Simulation summary

We ran r2SCAN+rVV10 on sphalerite-type Zn0.67Mg0.33O with Sc occupying 8.33% of the cation sublattice and compensating vacancies occupying 4.17% of it (fully relaxed, single Zn26Mg16Sc4O48 SQS) and found that its effective coordination number (ECN) of Zn is 4.0, its mean bond distance of Zn to its bonded neighbours is 1.969 angstrom, its effective coordination number (ECN) of Mg is 4.0, its mean bond distance of Mg to its bonded neighbours is 1.962 angstrom, its effective coordination number (ECN) of Sc is 3.9 and its mean bond distance of Sc to its bonded neighbours is 1.978 angstrom. We ran r2SCAN+rVV10 on sphalerite-type ZnO with Ce occupying 2.08% of the cation sublattice and compensating vacancies occupying 2.08% of it (fully relaxed, single Zn46CeO48 SQS) and found that its effective coordination number (ECN) of Zn is 4.0, its mean bond distance of Zn to its bonded neighbours is 1.965 angstrom, its effective coordination number (ECN) of Ce is 4.4, its mean bond distance of Ce to its bonded neighbours is 2.209 angstrom, its effective coordination number (ECN) of O is 3.9 and its mean bond distance of O to its bonded neighbours is 1.968 angstrom.